r2SCAN meta-GGA run on F6 Ga1 Hg1 (P-1) finished: electron density of states mass = 4.3 m_e, effective density of conduction states at 300 K = 2.3e+20 per cm³, distance to the next conduction band of its spin = 4.61 eV, distance to the conduction bottom of the other spin = 3.51 eV, hole mass = 4.9 m_e, hole density of states mass = 9.3 m_e
r2SCAN meta-GGA run on Cr4 K8 N2 O24 U1 (P-1) finished: mean Bader charge (K) = 0.89 e, mean Bader charge (Cr) = 2.18 e, mean Bader charge (U) = 3.04 e, mean Bader charge (N) = 0.89 e, mean Bader charge (O) = -0.86 e
r2SCAN+U run on Br1 F6 Np2 (C2/m) finished: calculated least direct gap = 0.18 eV, calculated band gap with spin-orbit coupling = 0.06 eV
r2SCAN meta-GGA run on Ga2 Si1 Sn1 Sr3 (Imm2) finished: elastic constant (C11) = 105 GPa, elastic constant (C12) = 17.7 GPa, elastic constant (C13) = 22.1 GPa, elastic constant (C22) = 78.1 GPa, elastic constant (C23) = 20.4 GPa, elastic constant (C33) = 89.5 GPa